Calculated properties

Formula, Case, Theory, Remark, Result
amorphous indium zinc oxide with an atomic In:Zn ratio of 1:5, "O atom (neighbours Zn at 1.93 Å (which has 4 O), Zn at 1.97 Å (4 O), Zn at 1.98 Å (4 O), Zn at 2.04 Å (4 O)), defect-free, melt-quenched sample 3, broadened by 1 eV, energy scale aligned to the experimental peak of ZnO", r²SCAN with a full core hole, not checked against measurements; a learned potential made the glass, peak cross-section of the O K-edge absorption (1st of 3 peaks) 0.92 Mb; peak cross-section of the O K-edge absorption (2nd of 3 peaks) 0.96 Mb; peak cross-section of the O K-edge absorption (3rd of 3 peaks) 0.97 Mb
amorphous indium zinc oxide with an atomic In:Zn ratio of 1:2, "O atom (neighbours Zn at 1.94 Å (which has 5 O), In at 2.10 Å (6 O), In at 2.14 Å (6 O), In at 2.28 Å (5 O)), defect-free, melt-quenched sample 5, broadened by 1 eV, energy scale aligned to the experimental peak of ZnO", r²SCAN with a full core hole, not checked against measurements; a learned potential made the glass, peak cross-section of the O K-edge absorption (1st of 3 peaks) 0.86 Mb; peak cross-section of the O K-edge absorption (2nd of 3 peaks) 0.74 Mb; peak cross-section of the O K-edge absorption (3rd of 3 peaks) 0.73 Mb
amorphous InGaZnO4 (cooled at 270 K/ps), "O atom (neighbours Ga at 1.87 Å (which has 4 O), Zn at 1.99 Å (5 O), Zn at 2.03 Å (4 O), In at 2.29 Å (5 O)), defect-free, quenched sample 8, rearranged to a lower form, 1 eV broadening, energy scale calibrated to ZnO's measured peak", r²SCAN with half a core hole, not checked against measurements; a learned potential made the glass, peak cross-section of the O K-edge absorption (1st of 3 peaks) 0.96 Mb; peak cross-section of the O K-edge absorption (2nd of 3 peaks) 1.07 Mb; peak cross-section of the O K-edge absorption (3rd of 3 peaks) 1.12 Mb
amorphous In-Ga-Zn oxide (In:Ga:Zn = 2:1:3), "O atom (neighbours Zn at 2.10 Å (which has 5 O), In at 2.20 Å (5 O), In at 2.27 Å (5 O), In at 2.33 Å (6 O); 2.66 Å from the defect) at an O vacancy (charge +2; the missing O was bonded to 2 In and 2 Zn; nearest metals Zn at 2.5 Å, Zn at 2.5 Å, In at 2.5 Å, In at 3.0 Å and Zn at 3.1 Å), 1 eV broadening, energy scale calibrated to ZnO's measured peak", r²SCAN with a full core hole, not checked against measurements; a learned potential made the glass, peak cross-section of the O K-edge absorption (1st of 3 peaks) 1.05 Mb; peak cross-section of the O K-edge absorption (2nd of 3 peaks) 0.78 Mb; peak cross-section of the O K-edge absorption (3rd of 3 peaks) 0.42 Mb
amorphous gallium zinc oxide with an atomic Ga:Zn ratio of 2:1, "mean spectrum of 8 random O atoms, defect-free, melt-quenched sample 7, broadened by 1 eV, energy scale aligned to the experimental peak of ZnO", LAK with a full core hole on r²SCAN geometries, not checked against measurements; a learned potential made the glass, peak cross-section of the O K-edge absorption (the only peak) 1.06 Mb
amorphous In-Ga oxide (In:Ga = 2:1), "O atom (neighbours Ga at 1.80 Å (which has 4 O), In at 2.07 Å (5 O), In at 2.32 Å (5 O)), defect-free, quenched sample 3, 1 eV broadening, energy scale calibrated to ZnO's measured peak", r²SCAN with a full core hole, not checked against measurements; a learned potential made the glass, peak cross-section of the O K-edge absorption (1st of 4 peaks) 0.81 Mb; peak cross-section of the O K-edge absorption (2nd of 4 peaks) 0.79 Mb; peak cross-section of the O K-edge absorption (3rd of 4 peaks) 0.84 Mb; peak cross-section of the O K-edge absorption (4th of 4 peaks) 0.45 Mb
amorphous form of In2O3, "O atom (neighbours In at 2.01 Å (which has 5 O), In at 2.08 Å (5 O), In at 2.09 Å (5 O); 2.44 Å from the defect) at an O vacancy (charge +2; the missing O was bonded to 3 In; nearest metals In at 2.1 Å, In at 2.2 Å, In at 2.4 Å, In at 2.8 Å and In at 3.3 Å), broadened by 1 eV, energy scale aligned to the experimental peak of ZnO", LAK with a full core hole on r²SCAN geometries, not checked against measurements; a learned potential made the glass, peak cross-section of the O K-edge absorption (1st of 3 peaks) 0.74 Mb; peak cross-section of the O K-edge absorption (2nd of 3 peaks) 0.75 Mb; peak cross-section of the O K-edge absorption (3rd of 3 peaks) 0.60 Mb
amorphous gallium zinc oxide with an atomic Ga:Zn ratio of 1:2, "O atom (neighbours Ga at 1.84 Å (which has 4 O), Ga at 1.88 Å (4 O), Zn at 1.95 Å (4 O)), defect-free, melt-quenched sample 4, broadened by 1 eV, energy scale aligned to the experimental peak of ZnO", r²SCAN with a full core hole, not checked against measurements; a learned potential made the glass, peak cross-section of the O K-edge absorption (the only peak) 1.26 Mb
amorphous Ga-Zn oxide (Ga:Zn = 1:1), "O atom (neighbours Ga at 1.80 Å (which has 4 O), Ga at 1.88 Å (4 O), Zn at 1.95 Å (5 O)), defect-free, quenched sample 4, 1 eV broadening, energy scale calibrated to ZnO's measured peak", r²SCAN with half a core hole, not checked against measurements; a learned potential made the glass, peak cross-section of the O K-edge absorption (1st of 4 peaks) 1.05 Mb; peak cross-section of the O K-edge absorption (2nd of 4 peaks) 1.24 Mb; peak cross-section of the O K-edge absorption (3rd of 4 peaks) 0.97 Mb; peak cross-section of the O K-edge absorption (4th of 4 peaks) 0.63 Mb
amorphous indium gallium oxide with an atomic In:Ga ratio of 1:2, "O atom (of a hydroxyl; neighbours Ga at 2.00 Å (which has 5 O), In at 2.19 Å (5 O), In at 2.40 Å (6 O); H at 0.986 Å; 0.99 Å from the defect) at interstitial H (charge +1; as a hydroxyl; nearest metals Ga at 2.5 Å, In at 2.6 Å, Ga at 2.6 Å, In at 2.7 Å and In at 2.9 Å), broadened by 1 eV, energy scale aligned to the experimental peak of ZnO", LAK with a full core hole on r²SCAN geometries, not checked against measurements; a learned potential made the glass, peak cross-section of the O K-edge absorption (1st of 2 peaks) 0.83 Mb; peak cross-section of the O K-edge absorption (2nd of 2 peaks) 1.46 Mb
"amorphous mixed oxide of indium, gallium and zinc in the atomic proportions 1:4:1", "O atom (of a hydroxyl; neighbours Ga at 1.93 Å (which has 4 O), In at 2.21 Å (5 O); H at 0.974 Å; 0.97 Å from the defect) at interstitial H (charge +1; as a hydroxyl; nearest metals Ga at 2.4 Å, Ga at 2.6 Å, In at 2.6 Å, Zn at 2.8 Å and In at 3.3 Å), broadened by 1 eV, energy scale aligned to the experimental peak of ZnO", r²SCAN with half a core hole, not checked against measurements; a learned potential made the glass; includes a lasting rearrangement of the glass, peak cross-section of the O K-edge absorption (1st of 3 peaks) 0.87 Mb; peak cross-section of the O K-edge absorption (2nd of 3 peaks) 1.28 Mb; peak cross-section of the O K-edge absorption (3rd of 3 peaks) 0.57 Mb
amorphous In-Ga-Zn oxide (In:Ga:Zn = 2:2:1), "O atom (neighbours Ga at 1.91 Å (which has 5 O), Zn at 2.08 Å (4 O), In at 2.16 Å (6 O), In at 2.17 Å (6 O)), defect-free, quenched sample 7, 1 eV broadening, energy scale calibrated to ZnO's measured peak", r²SCAN with half a core hole, not checked against measurements; a learned potential made the glass, peak cross-section of the O K-edge absorption (1st of 2 peaks) 1.16 Mb; peak cross-section of the O K-edge absorption (2nd of 2 peaks) 1.05 Mb
amorphous indium zinc oxide with an atomic In:Zn ratio of 1:1, "O atom (neighbours In at 2.12 Å (which has 6 O), In at 2.18 Å (6 O), In at 2.27 Å (6 O), In at 2.45 Å (6 O)), defect-free, melt-quenched sample 5, broadened by 1 eV, energy scale aligned to the experimental peak of ZnO", r²SCAN with a full core hole, not checked against measurements; a learned potential made the glass, peak cross-section of the O K-edge absorption (1st of 2 peaks) 1.38 Mb; peak cross-section of the O K-edge absorption (2nd of 2 peaks) 0.73 Mb
"amorphous mixed oxide of indium, gallium and zinc in the atomic proportions 3:1:1", "O atom (neighbours Ga at 1.89 Å (which has 4 O), Zn at 2.03 Å (4 O), In at 2.23 Å (5 O), In at 2.39 Å (6 O)), defect-free, melt-quenched sample 5, broadened by 1 eV, energy scale aligned to the experimental peak of ZnO", LAK with a full core hole on r²SCAN geometries, not checked against measurements; a learned potential made the glass, peak cross-section of the O K-edge absorption (1st of 4 peaks) 0.89 Mb; peak cross-section of the O K-edge absorption (2nd of 4 peaks) 0.90 Mb; peak cross-section of the O K-edge absorption (3rd of 4 peaks) 0.77 Mb; peak cross-section of the O K-edge absorption (4th of 4 peaks) 0.55 Mb
amorphous form of Ga2O3, "O atom (neighbours Ga at 1.91 Å (which has 5 O), Ga at 1.93 Å (5 O), Ga at 1.94 Å (5 O)), defect-free, melt-quenched sample 5, broadened by 1 eV, energy scale aligned to the experimental peak of ZnO", r²SCAN with a full core hole, not checked against measurements; a learned potential made the glass, peak cross-section of the O K-edge absorption (1st of 5 peaks) 1.12 Mb; peak cross-section of the O K-edge absorption (2nd of 5 peaks) 0.88 Mb; peak cross-section of the O K-edge absorption (3rd of 5 peaks) 0.65 Mb; peak cross-section of the O K-edge absorption (4th of 5 peaks) 0.51 Mb; peak cross-section of the O K-edge absorption (5th of 5 peaks) 0.51 Mb
amorphous indium zinc oxide with an atomic In:Zn ratio of 5:1, "O atom (neighbours Zn at 2.01 Å (which has 4 O), In at 2.09 Å (6 O), In at 2.13 Å (6 O), In at 2.35 Å (6 O)), defect-free, melt-quenched sample 1, broadened by 1 eV, energy scale aligned to the experimental peak of ZnO", r²SCAN with half a core hole, not checked against measurements; a learned potential made the glass, peak cross-section of the O K-edge absorption (1st of 2 peaks) 1.01 Mb; peak cross-section of the O K-edge absorption (2nd of 2 peaks) 1.10 Mb
amorphous indium gallium oxide with an atomic In:Ga ratio of 3:1, "O atom (neighbours Ga at 1.86 Å (which has 4 O), Ga at 2.09 Å (6 O), In at 2.19 Å (6 O), In at 2.40 Å (6 O)), quenched configuration 6, free of defects, after an energy-lowering rearrangement, broadening width 1 eV, measured ZnO peak used as the energy calibration standard", r²SCAN with half a core hole, not checked against measurements; a learned potential made the glass, peak cross-section of the O K-edge absorption (1st of 5 peaks) 0.73 Mb; peak cross-section of the O K-edge absorption (2nd of 5 peaks) 0.90 Mb; peak cross-section of the O K-edge absorption (3rd of 5 peaks) 1.28 Mb; peak cross-section of the O K-edge absorption (4th of 5 peaks) 0.75 Mb; peak cross-section of the O K-edge absorption (5th of 5 peaks) 0.43 Mb
amorphous indium zinc oxide with an atomic In:Zn ratio of 2:1, "O atom (neighbours Zn at 1.93 Å (which has 4 O), Zn at 1.96 Å (5 O), In at 2.01 Å (5 O), Zn at 2.07 Å (5 O)), defect-free, melt-quenched sample 2, broadened by 1 eV, energy scale aligned to the experimental peak of ZnO", LAK with a full core hole on r²SCAN geometries, not checked against measurements; a learned potential made the glass, peak cross-section of the O K-edge absorption (1st of 3 peaks) 0.96 Mb; peak cross-section of the O K-edge absorption (2nd of 3 peaks) 0.80 Mb; peak cross-section of the O K-edge absorption (3rd of 3 peaks) 0.41 Mb
amorphous In-Ga-Zn oxide (In:Ga:Zn = 2:1:2), "mean spectrum of 8 random O atoms, defect-free, quenched sample 6, 1 eV broadening, energy scale calibrated to ZnO's measured peak", r²SCAN with a full core hole, not checked against measurements; a learned potential made the glass, peak cross-section of the O K-edge absorption (the only peak) 0.92 Mb
amorphous indium zinc oxide with an atomic In:Zn ratio of 1:3, "O atom (neighbours Zn at 1.94 Å (which has 4 O), Zn at 1.95 Å (5 O), Zn at 1.96 Å (4 O), Zn at 2.04 Å (4 O)), defect-free, melt-quenched sample 7, broadened by 1 eV, energy scale aligned to the experimental peak of ZnO", r²SCAN with a full core hole, not checked against measurements; a learned potential made the glass, peak cross-section of the O K-edge absorption (1st of 4 peaks) 0.91 Mb; peak cross-section of the O K-edge absorption (2nd of 4 peaks) 0.93 Mb; peak cross-section of the O K-edge absorption (3rd of 4 peaks) 0.61 Mb; peak cross-section of the O K-edge absorption (4th of 4 peaks) 0.42 Mb
amorphous In-Ga-Zn oxide (In:Ga:Zn = 2:3:1), "O atom (neighbours Ga at 1.82 Å (which has 4 O), In at 2.05 Å (5 O), In at 2.15 Å (6 O); 1.91 Å from the defect) at an O vacancy (charge +2; the missing O was bonded to 2 In, 1 Ga and 1 Zn; nearest metals In at 2.3 Å, In at 2.6 Å, Zn at 2.7 Å, Ga at 2.7 Å and In at 3.4 Å), 1 eV broadening, energy scale calibrated to ZnO's measured peak", LAK with a full core hole on r²SCAN geometries, not checked against measurements; a learned potential made the glass, peak cross-section of the O K-edge absorption (1st of 4 peaks) 1.00 Mb; peak cross-section of the O K-edge absorption (2nd of 4 peaks) 0.94 Mb; peak cross-section of the O K-edge absorption (3rd of 4 peaks) 0.56 Mb; peak cross-section of the O K-edge absorption (4th of 4 peaks) 0.43 Mb
amorphous gallium zinc oxide with an atomic Ga:Zn ratio of 5:1, "O atom (of a hydroxyl; neighbours Ga at 1.82 Å (which has 4 O), Ga at 1.97 Å (6 O); H at 0.979 Å; 0.98 Å from the defect) at interstitial H (charge +1; as a hydroxyl; nearest metals Ga at 2.3 Å, Ga at 2.4 Å, Ga at 2.5 Å, Ga at 2.5 Å and Ga at 3.1 Å), broadened by 1 eV, energy scale aligned to the experimental peak of ZnO", r²SCAN with a full core hole, not checked against measurements; a learned potential made the glass, peak cross-section of the O K-edge absorption (1st of 3 peaks) 1.43 Mb; peak cross-section of the O K-edge absorption (2nd of 3 peaks) 0.68 Mb; peak cross-section of the O K-edge absorption (3rd of 3 peaks) 0.51 Mb
"amorphous mixed oxide of indium, gallium and zinc in the atomic proportions 1:3:6", "O atom (neighbours Zn at 1.98 Å (which has 4 O), Zn at 1.99 Å (4 O), Zn at 2.01 Å (4 O), In at 2.18 Å (3 O); 1.54 Å from the defect) at an O vacancy (charge 0; the missing O was bonded to 1 In, 1 Ga and 2 Zn; nearest metals In at 1.6 Å, Ga at 1.9 Å, Zn at 2.1 Å, Zn at 2.1 Å and Zn at 3.5 Å), broadened by 1 eV, energy scale aligned to the experimental peak of ZnO", r²SCAN with a full core hole, not checked against measurements; a learned potential made the glass, peak cross-section of the O K-edge absorption (1st of 3 peaks) 1.22 Mb; peak cross-section of the O K-edge absorption (2nd of 3 peaks) 0.52 Mb; peak cross-section of the O K-edge absorption (3rd of 3 peaks) 0.44 Mb
"amorphous mixed oxide of indium, gallium and zinc in the atomic proportions 3:1:2", "O atom (neighbours Ga at 1.82 Å (which has 4 O), Zn at 1.91 Å (4 O), In at 2.13 Å (6 O)), defect-free, melt-quenched sample 7, broadened by 1 eV, energy scale aligned to the experimental peak of ZnO", LAK with a full core hole on r²SCAN geometries, not checked against measurements; a learned potential made the glass, peak cross-section of the O K-edge absorption (1st of 2 peaks) 0.82 Mb; peak cross-section of the O K-edge absorption (2nd of 2 peaks) 1.12 Mb
amorphous indium gallium oxide with an atomic In:Ga ratio of 1:5, "O atom (neighbours Ga at 1.82 Å (which has 4 O), Ga at 1.85 Å (4 O), Ga at 1.91 Å (4 O); 2.44 Å from the defect) at an O vacancy (charge +2; the missing O was bonded to 3 Ga; nearest metals Ga at 2.1 Å, Ga at 2.4 Å, Ga at 3.0 Å, Ga at 3.1 Å and Ga at 3.6 Å), broadened by 1 eV, energy scale aligned to the experimental peak of ZnO", r²SCAN with half a core hole, not checked against measurements; a learned potential made the glass; includes a lasting rearrangement of the glass, peak cross-section of the O K-edge absorption (1st of 2 peaks) 1.01 Mb; peak cross-section of the O K-edge absorption (2nd of 2 peaks) 1.24 Mb
amorphous gallium zinc oxide with an atomic Ga:Zn ratio of 1:5, "O atom (neighbours Zn at 1.93 Å (which has 4 O), Zn at 1.98 Å (4 O), Zn at 1.99 Å (3 O), Zn at 2.23 Å (4 O); 3.94 Å from the defect) at an O vacancy (charge +2; the missing O was bonded to 4 Zn; nearest metals Zn at 2.0 Å, Zn at 2.2 Å, Zn at 2.6 Å, Zn at 2.9 Å and Zn at 3.3 Å), broadened by 1 eV, energy scale aligned to the experimental peak of ZnO", r²SCAN with half a core hole, not checked against measurements; a learned potential made the glass, peak cross-section of the O K-edge absorption (1st of 3 peaks) 1.14 Mb; peak cross-section of the O K-edge absorption (2nd of 3 peaks) 0.81 Mb; peak cross-section of the O K-edge absorption (3rd of 3 peaks) 0.62 Mb
amorphous In-Ga-Zn oxide (In:Ga:Zn = 2:1:1), "O atom (neighbours Ga at 1.97 Å (which has 4 O), Ga at 1.99 Å (4 O), Zn at 2.11 Å (4 O), In at 2.30 Å (6 O); 2.21 Å from the defect) at an O vacancy (charge +2; the missing O was bonded to 1 In, 1 Ga and 1 Zn; nearest metals Ga at 2.1 Å, Zn at 2.1 Å, In at 2.3 Å, In at 3.7 Å and In at 3.8 Å), 1 eV broadening, energy scale calibrated to ZnO's measured peak", r²SCAN with a full core hole, not checked against measurements; a learned potential made the glass, peak cross-section of the O K-edge absorption (1st of 2 peaks) 1.47 Mb; peak cross-section of the O K-edge absorption (2nd of 2 peaks) 0.48 Mb
"amorphous mixed oxide of indium, gallium and zinc in the atomic proportions 1:2:1", "O atom (of a hydroxyl; neighbours Ga at 1.87 Å (which has 4 O), Zn at 2.10 Å (5 O); H at 0.985 Å; 0.98 Å from the defect) at interstitial H (charge +1; as a hydroxyl; nearest metals Ga at 2.4 Å, Ga at 2.8 Å, Ga at 2.8 Å, Zn at 2.8 Å and Ga at 2.9 Å), broadened by 1 eV, energy scale aligned to the experimental peak of ZnO", r²SCAN with half a core hole, not checked against measurements; a learned potential made the glass; includes a lasting rearrangement of the glass, peak cross-section of the O K-edge absorption (1st of 2 peaks) 1.12 Mb; peak cross-section of the O K-edge absorption (2nd of 2 peaks) 1.25 Mb
amorphous indium gallium oxide with an atomic In:Ga ratio of 1:1, "O atom (of a hydroxyl; neighbours Ga at 1.90 Å (which has 5 O), In at 2.08 Å (5 O); H at 0.966 Å; 0.97 Å from the defect) at interstitial H (charge +1; as a hydroxyl; nearest metals In at 2.5 Å, Ga at 2.5 Å, Ga at 2.7 Å, Ga at 3.1 Å and Ga at 3.1 Å), broadened by 1 eV, energy scale aligned to the experimental peak of ZnO", LAK with a full core hole on r²SCAN geometries, not checked against measurements; a learned potential made the glass; includes a lasting rearrangement of the glass, peak cross-section of the O K-edge absorption (1st of 3 peaks) 1.33 Mb; peak cross-section of the O K-edge absorption (2nd of 3 peaks) 0.61 Mb; peak cross-section of the O K-edge absorption (3rd of 3 peaks) 0.56 Mb
"amorphous mixed oxide of indium, gallium and zinc in the atomic proportions 10:1:1", "O atom (neighbours In at 2.07 Å (which has 5 O), In at 2.19 Å (5 O), In at 2.19 Å (6 O)), defect-free, melt-quenched sample 5, broadened by 1 eV, energy scale aligned to the experimental peak of ZnO", r²SCAN with half a core hole, not checked against measurements; a learned potential made the glass, peak cross-section of the O K-edge absorption (1st of 4 peaks) 1.23 Mb; peak cross-section of the O K-edge absorption (2nd of 4 peaks) 0.64 Mb; peak cross-section of the O K-edge absorption (3rd of 4 peaks) 1.06 Mb; peak cross-section of the O K-edge absorption (4th of 4 peaks) 0.42 Mb
"amorphous mixed oxide of indium, gallium and zinc in the atomic proportions 3:2:1", "O atom (of a hydroxyl; neighbours Ga at 1.92 Å (which has 4 O), In at 2.17 Å (6 O), In at 2.46 Å (6 O); H at 0.998 Å; 1.0 Å from the defect) at interstitial H (charge +1; as a hydroxyl; nearest metals Ga at 2.5 Å, In at 2.6 Å, Ga at 2.6 Å, In at 2.7 Å and In at 2.8 Å), broadened by 1 eV, energy scale aligned to the experimental peak of ZnO", LAK with a full core hole on r²SCAN geometries, not checked against measurements; a learned potential made the glass, peak cross-section of the O K-edge absorption (the only peak) 1.46 Mb